We ran r2SCAN on Sr2HfSe4 (P21/m) (in the Ba2HfSe4 lattice) (remark: doubtful) and found that its hole eff. mass (directional harmonic avg.) is 1.283 m₀. We ran HLE16 on Ba3As2S8 (P-3m1) (+1.5% (0001) biaxial strain) (remark: doubtful) and found that its hole eff. mass (directional harmonic avg.) is 1.068 m₀. When Sc2ZnSnN4 (Pm) is calculated with mBEEF (remark: doubtful), the hole eff. mass (directional harmonic avg.) is 1.647 m₀. When HfSnPtSe6 (R3) (pressure: 1 GPa) is calculated with rev-vdW-DF2 (remark: doubtful: the gap is so narrow that the bands may be inverted), the hole eff. mass (directional harmonic avg.) is 0.337 m₀. We ran PBEsol on vacancy-ordered double perovskite Cs2TeBr6 (Fm-3m) (+1.5% uniaxial strain along [001], other dimensions held) (remark: doubtful) and found that its hole eff. mass (directional harmonic avg.) is 1.494 m₀. When strontium hexafluoroplumbate (SrPbF6) (R-3) is calculated with HSE06 (remark: doubtful), the hole eff. mass (directional harmonic avg.) is 2.661 m₀. We ran r2SCAN+rVV10 on C11H12FIN4O3 (P1) (at 0.5 GPa) and found that its hole eff. mass (directional harmonic avg.) is 2.195 m₀. When CuCd2InS4 (Cm) is calculated with r2SCAN (remark: doubtful: the gap is so narrow that the bands may be inverted), the hole eff. mass (directional harmonic avg.) is 0.281 m₀.